At the HSE06 level, the (101) facet of Sc2RuZn2 (space group No. 139) (t_film = 12.6 Å) shows a work function of 3.09 eV.
According to PBEsol, a (110) film of La2Sc (about 10 Å thick) has a work function of 2.94 eV.
According to HSE06, the (100) surface of Ca2Ni2GaC (space group Immm) (6.0 Å film) has a work function of 3.72 eV.
At the WC level, the (10-10) surface of Y6RuSb2 (space group P-62m) (21.1 Å film) shows a work function of 2.40 eV.
At the r2SCAN level, the (110) facet of Ti2V2Mn (space group No. 139) (t_film = 8.5 Å) shows a work function of 4.70 eV.
According to r2SCAN+SOC, the (101) facet of NaPoSe2 (space group No. 141) (t_film = 10.7 Å) (remark: doubtful) has a work function of 4.07 eV.
At the PBEsol level, the (0001) surface of Mn3Sn (space group P63/mmc) (6.4 Å film) shows a work function of 4.56 eV.
According to PBEsol, the (110) facet of Sr5MgIn4 (space group No. 123) (t_film = 5.7 Å) has a work function of 2.75 eV.
According to PBEsol, a (101) film of NiAu2Zn3 (about 9 Å thick (on the ordered crystal's own axes), with Pt for the outermost Au) (remark: doubtful) has a work function of 4.68 eV.
According to HSEsol, the (111) surface of Zr2Ir6B (space group Fm-3m) (4.6 Å film) (remark: doubtful) has a work function of 5.09 eV.
According to r2SCAN+SOC, the (100) surface of YNbSi (space group P4/nmm) (13.9 Å film) has a work function of 3.72 eV.
According to r2SCAN, the (11-20) facet of AuCuSnBi (space group No. 156) (t_film = 6.5 Å) has a work function of 4.50 eV.
At the r2SCAN level, a thin (100)-oriented layer of Fe7Ni3 (around 13 Å thick, {110} surface in the parent cubic setting, substitutional Ru on the outermost Fe sites) (remark: doubtful) shows a work function of 4.35 eV.
According to PBEsol, the (001) facet of β-OsP4 (t_film = 4.7 Å) has a work function of 4.99 eV.
According to optPBE-vdW, the (100) facet of SnTe5 (space group No. 10) (t_film = 16.4 Å) has a work function of 5.26 eV.
At the PBEsol level, the (11-20) surface of Hf2AsP (space group P63/mmc) (7.4 Å film) shows a work function of 4.11 eV.
According to HSE06, the (100) facet of LaHf2Ir2 (space group No. 139) (t_film = 6.7 Å) has a work function of 3.67 eV.
According to WC, the (11-20) facet of W2MoCrN4 (space group No. 187) (t_film = 4.2 Å) has a work function of 3.98 eV.
According to MS0, a thin (100)-oriented layer of Ti2Pt (ca. 8 Å thick) has a work function of 3.73 eV.
According to r2SCAN+rVV10, the (010) facet of BaIrP (space group No. 64) (t_film = 7.7 Å) has a work function of 4.00 eV.
At the LDA level, the (110) facet of InNiGe (space group No. 216) (t_film = 6.3 Å) shows a work function of 4.64 eV.
At the PBEsol level, a (010) film of CrRh2 (about 14 Å thick ({10-10} on the underlying hexagonal axes)) shows a work function of 5.11 eV.
According to HSE12, the (100) facet of RhSn4 (space group No. 125) (t_film = 12.6 Å) has a work function of 4.28 eV.
At the LDA level, the (100) facet of Ca2MgRh2 (space group No. 127) (t_film = 10.4 Å) shows a work function of 3.22 eV.